| formula | symmetry | case | theory | remark | result |
|---|---|---|---|---|---|
| B1 TiC | - | O dopant on a C site | RPBE | not checked against measurements | one third of the trace of the isotropic elastic dipole tensor, Tr(P)/3 (positive if the defect expands the lattice) -0.5 eV |
| Mo | - | Y substitutional | RPBE | the same calculation in PBEsol missed its lab check | one third of the trace of the isotropic elastic dipole tensor, Tr(P)/3 (positive if the defect expands the lattice) 12.7 eV |
| 3C-SiC | F-43m | N on C's site, in its lowest form at each charge | DD-r2SCAN | not checked against measurements | isotropic elastic dipole in charge state +1 with the Fermi level at the VBM (positive for lattice expansion) -4.2 eV |
| Ni | - | Ga substitutional | RPBE | this method missed its lab check | one third of the trace of the isotropic elastic dipole tensor, Tr(P)/3 (positive if the defect expands the lattice) 2.7 eV |
| Co | Fm-3m, cubic | vacancy, at the lowest point of the migration energy curve | PBEsol | the same calculation in RPBE missed its lab check | one third of the trace of the isotropic elastic dipole tensor, Tr(P)/3 (positive if the defect expands the lattice) -5.1 eV |
| Nb | - | Al substitutional | r2SCAN | the same calculation in PBEsol missed its lab check | one third of the trace of the isotropic elastic dipole tensor, Tr(P)/3 (positive if the defect expands the lattice) -2.7 eV |
| zinc-blende SiGe | F-43m | Co on Si's site, an ordered alloy, in its lowest form at each charge | r2SCAN | not checked against measurements | isotropic elastic dipole in charge state -2 with the Fermi level at the VBM (positive for lattice expansion) -0.3 eV |
| bcc Ta | - | Ge substitutional | RPBE | the same calculation in PBEsol missed its lab check | one third of the trace of the isotropic elastic dipole tensor, Tr(P)/3 (positive if the defect expands the lattice) -3.2 eV |
| diamond-cubic Ge | Fd-3m | interstitial Zn, in its lowest form at each charge | r2SCAN | - | isotropic elastic dipole in charge state +1 with the Fermi level at the VBM (positive for lattice expansion) 8.0 eV |
| diamond (C) | - | Na substitutional, ground-state configuration in each charge state | HSE06 | - | triply degenerate eigenvalue of the elastic dipole tensor (q = 0, > 0 for dilatation of the crystal) 30.3 eV |
| MgO | Fm-3m | Au on Mg's site, in its lowest form at each charge | HSE06 | not checked against measurements | isotropic elastic dipole in charge state -1 with the Fermi level at the VBM (positive for lattice expansion) 15.2 eV |
| W | - | Cd substitutional | r2SCAN | the same calculation in PBEsol missed its lab check | one third of the trace of the isotropic elastic dipole tensor, Tr(P)/3 (positive if the defect expands the lattice) 5.3 eV |
| Si | - | Tc substitutional, ground-state configuration in each charge state | HSE06 | - | isotropic elastic dipole in charge state +1 with the Fermi level at the VBM (positive for lattice expansion) 1.9 eV |
| B2 AlRu | Pm-3m, cubic | In dopant on an Al site | RPBE | not checked against measurements | one third of the trace of the isotropic elastic dipole tensor, Tr(P)/3 (positive if the defect expands the lattice) 9.0 eV |
| Rh | - | Ni substitutional | r2SCAN | the same calculation in PBEsol missed its lab check | one third of the trace of the isotropic elastic dipole tensor, Tr(P)/3 (positive if the defect expands the lattice) -4.1 eV |
| zinc-blende GaP | F-43m | interstitial Ga, in its lowest form at each charge | r2SCAN | not checked against measurements | isotropic elastic dipole in charge state +3 with the Fermi level at the VBM (positive for lattice expansion) 13.5 eV |
| β-AlNi | - | Pd dopant on a Ni site | RPBE | not checked against measurements | one third of the trace of the isotropic elastic dipole tensor, Tr(P)/3 (positive if the defect expands the lattice) 5.0 eV |
| TiN | - | Ru dopant on a Ti site | r2SCAN | not checked against measurements | one third of the trace of the isotropic elastic dipole tensor, Tr(P)/3 (positive if the defect expands the lattice) 1.3 eV |
| Ir | - | interstitial N atom, at the lowest point of the migration energy curve | PBEsol | this method missed its lab check | one third of the trace of the isotropic elastic dipole tensor, Tr(P)/3 (positive if the defect expands the lattice) 24.7 eV |
| alpha-Ti | P63/mmc | vanadium (V, which isn't a vacancy) on Ti's site | r2SCAN | the same calculation in PBEsol missed its lab check | one third of the trace of the isotropic elastic dipole tensor, Tr(P)/3 (positive if the defect expands the lattice) -1.5 eV |
| Al | Fm-3m | Co on Al's site | r2SCAN | the same calculation in PBEsol missed its lab check | one third of the trace of the isotropic elastic dipole tensor, Tr(P)/3 (positive if the defect expands the lattice) -6.4 eV |
| Au | - | W substitutional | PBEsol | this method missed its lab check | one third of the trace of the isotropic elastic dipole tensor, Tr(P)/3 (positive if the defect expands the lattice) -1.2 eV |
| Cu | - | Fe substitutional | PBEsol | this method missed its lab check | one third of the trace of the isotropic elastic dipole tensor, Tr(P)/3 (positive if the defect expands the lattice) 0.5 eV |
| Pt | - | interstitial B atom, at the lowest point of the migration energy curve | PBEsol | this method missed its lab check | one third of the trace of the isotropic elastic dipole tensor, Tr(P)/3 (positive if the defect expands the lattice) 16.4 eV |
| Ag | - | vacancy, at the lowest point of the migration energy curve | r2SCAN | the same calculation in PBEsol missed its lab check | one third of the trace of the isotropic elastic dipole tensor, Tr(P)/3 (positive if the defect expands the lattice) -3.7 eV |
| alpha-Al2O3 | R-3c | interstitial Mo, in its lowest form at each charge | DD-r2SCAN | not checked against measurements | triply degenerate eigenvalue of the elastic dipole tensor (q = 0, > 0 for dilatation of the crystal) 30.1 eV |
| L12 ScAl3 | Pm-3m, cubic | Hf dopant on a Sc site | PBEsol | not checked against measurements | one third of the trace of the isotropic elastic dipole tensor, Tr(P)/3 (positive if the defect expands the lattice) -0.9 eV |
| GaAs | - | interstitial F atom, at the lowest point of the migration energy curve | HSE06 | the same calculation in r2SCAN missed its lab check | isotropic elastic dipole in charge state -1 with the Fermi level at the VBM (positive for lattice expansion) 2.4 eV |
| B1 TaC | - | Sc dopant on a Ta site | r2SCAN | not checked against measurements | one third of the trace of the isotropic elastic dipole tensor, Tr(P)/3 (positive if the defect expands the lattice) 2.9 eV |
| CaF2-type CoSi2 | - | interstitial He atom, at the lowest point of the migration energy curve | PBEsol | not checked against measurements | one third of the trace of the isotropic elastic dipole tensor, Tr(P)/3 (positive if the defect expands the lattice) 4.2 eV |